{"compound": "Ca3PbF8", "space_group": "Pm-3m", "system": "+0.8% biaxial strain in the (001) plane", "method": "B3PW91", "calculated band gap [eV]": 6.82}
{"compound": "LaPtSbO6", "space_group": "P312", "system": "+0.8% biaxial strain in the (0001) plane", "method": "HSE12", "calculated band gap [eV]": 4.61}
{"compound": "AlInNiPd", "space_group": "F-43m, cubic", "method": "HSEsol", "calculated band gap [eV]": 0.00}
{"compound": "Rb2AuH5", "space_group": "I4mm", "method": "HSE06", "calculated band gap [eV]": 2.58}
{"compound": "Al2PSb", "space_group": "Pmc2_1, orthorhombic", "system": "(001) biaxial strain, ε = -0.5%", "method": "PBE0", "calculated band gap [eV]": 2.12}
{"compound": "BrSSb", "space_group": "P3m1, trigonal", "method": "r²SCAN+rVV10", "calculated band gap [eV]": 1.46, "lab value": "BrSSb (Pnma): optical gap = 2.2 eV (approximate, light absorption)"}
{"compound": "VCu3", "space_group": "Pm-3m", "system": "on the lattice of VIr3", "method": "HSE06", "calculated band gap [eV]": 0.00}
{"compound": "CuLuY2", "space_group": "P4/mmm, tetragonal", "system": "keeping the LaY2Cu lattice", "method": "LDA", "remark": "doubtful: it relaxed to a cell whose proportions differ from the given one's by over 8%", "calculated band gap [eV]": 0.00}